Simulation summary

Formula, Case, Functional, Remark, Result
amorphous-phase Ga2O3, "Ga atom (bonded to 5 O; 3.24 Å from the defect) at an O vacancy with one H 2.4 Å away (charge -1; as H on metal; the missing O was bonded to 4 Ga; the metals nearest to the vacant site are Ga at 1.2 Å, Ga at 1.5 Å, Ga at 3.2 Å, Ga at 3.4 Å and Ga at 3.4 Å)", HSE06 on r²SCAN geometries, such values missed their lab check; a learned potential made the glass; metals trap two of the electrons, gallium-71 quadrupolar coupling C_Q 19.3 MHz
amorphous gallium-zinc oxide (5:1 Ga:Zn), "Ga atom (bonded to 4 O; 2.46 Å from the defect) at interstitial H (charge +1; as a hydroxyl; nearest metals Ga at 2.4 Å, Ga at 2.5 Å, Ga at 2.5 Å, Zn at 3.0 Å and Ga at 3.1 Å)", r²SCAN, such values missed their lab check; a learned potential made the glass, gallium-71 quadrupolar coupling C_Q 13.5 MHz; quadrupole asymmetry parameter η 0.37